When TiAgF6 (space group P-1) is calculated with r2SCAN, the highest spin magnetic moment among all atomic sites is 0.647 Bohr magnetons.

We ran HSE06 on F6NiV (space group R-3) (remark: not the ground state) and found that its highest spin magnetic moment among all atomic sites is 1.803 Bohr magnetons.

We ran OFR2 on Mg2NiO3 (space group Immm) (-0.5% [100] uniaxial strain) and found that its highest spin magnetic moment among all atomic sites is 1.510 Bohr magnetons, its strain energy is 0.247 meV per atom and its uniaxial normal stress (compression negative) is -1.535 GPa.

We ran r2SCAN+D3(BJ)-ATM on ZrVBr6 (space group P-31m) (at 1.5 GPa) and found that its highest spin magnetic moment among all atomic sites is 2.486 Bohr magnetons.

When C2CuN2O2 (space group P-1) is calculated with rVV10 (remark: not the ground state), the highest spin magnetic moment among all atomic sites is 0.588 Bohr magnetons.

When CuO2SSi (space group Pmc21) (at a pressure of 4 GPa) is calculated with rVV10 (remark: doubtful: the k-mesh, or the interpolation on it, may be too coarse), the highest spin magnetic moment among all atomic sites is 0.226 Bohr magnetons.

We ran PBEsol+U+SOC on F6GaV (space group R-3) ((0001) biaxial strain, ε = +2.25%) and found that its highest spin magnetic moment among all atomic sites is 1.884 Bohr magnetons and its maximum absolute site-resolved orbital moment m_orb is 0.047 Bohr magnetons.

When LiLu2O6Ru (space group P21/c) (uniaxial ε_[010] = -2.4%, ε_⊥ = 0) is calculated with HISS, the highest spin magnetic moment among all atomic sites is 1.913 Bohr magnetons, the strain energy is 5.743 meV per atom and the uniaxial normal stress (compression negative) is -7.156 GPa.

We ran PBEsol on NiRe2O8 (space group P-3m1) (+2% biaxial strain in the (0001) plane) and found that its highest spin magnetic moment among all atomic sites is 1.623 Bohr magnetons.

In experiments on unstrained B2Mn (P6/mmm), the ordered moment is 2.6 μB (for Mn, 77 K). When AlB2-type B2Mn (shear strain of +2.25% between the [0001] and [11-20] directions) is calculated with PBEsol (remark: doubtful: the result may have an error that comes from the set-up or the analysis), the highest spin magnetic moment among all atomic sites is 2.123 Bohr magnetons.

We ran vdW-DF2 on AlF5Fe (space group Immm) and found that its highest spin magnetic moment among all atomic sites is 3.654 Bohr magnetons.

We ran r2SCAN+D3(BJ) on orthorhombic CuGeO3 (space group Pmma) (-0.5% biaxial strain in the (001) plane) (remark: not the ground state) and found that its highest spin magnetic moment among all atomic sites is 0.712 Bohr magnetons, its strain energy is 0.347 meV per atom and its mean in-plane stress (negative in compression) is -0.951 GPa.